{"compound": "CsPt₄Sb₂", "space_group": "I4/mmm", "method": "r2SCAN+rVV10", "V/N [Å³/atom]": 28.0}